First-principles data

Crystal & Space group & System & Functional & Remark & CBM effective mass [m0] \\
\hline
NaLiSn2Cl6 & R3 & - & DFT-LDA & - & 1.18 \\
Si2C3 & C2/m & +2% uniaxial strain along [100], other dimensions held & r²SCAN & - & 0.57 \\
C18H12F4 & P-1 & - & r²SCAN+D3(BJ) & doubtful & 1.84 \\
ZnAlSbS & R3m & - & r²SCAN & doubtful: the gap is so narrow that the bands may be inverted & 0.16 \\
Rb2GeSb2 & Ibam & - & GGA-PBEsol & doubtful & 0.99 \\
Ga4B3As7 & R3 & - & GGA-PBEsol & - & 0.31 \\
orthorhombic FeSi2 & - & - & GLLB-SC & - & 3.90 \\
Na2TlPO4 & I-42m & - & r²SCAN & - & 0.67 \\
Pb5GeO8 & P-1 & +2% biaxial strain in the (001) plane, other dimensions held & rev-vdW-DF2 & - & 1.61 \\
C14H8S2 & P2_1/c & - & HSE06+D3(BJ) & - & 2.03 \\
Sr2AlNbO6 & C2/m & - & SOGGA & - & 0.83 \\
C10H10Cl2CdN6O2 & P-1 & +2.4% biaxial strain in the (001) plane, other dimensions held & r²SCAN+D3(BJ) & doubtful & 4.69 \\
ordered Mg0.25Cd0.75S0.5Te0.25Se0.25 & Pm & on the lattice of MgZn3S2TeSe & DFT-LDA & - & 0.15 \\
Cu2ScAlO4 & R-3m & - & r²SCAN & - & 0.66 \\
alpha-tetrathiafulvalene (C6H4S4) & P2_1/c & - & r²SCAN+rVV10 & doubtful & 1.30 \\
ordered Cd0.5Zn0.5Te0.25S0.75 & Cm & - & GLLB-SC & - & 0.15 \\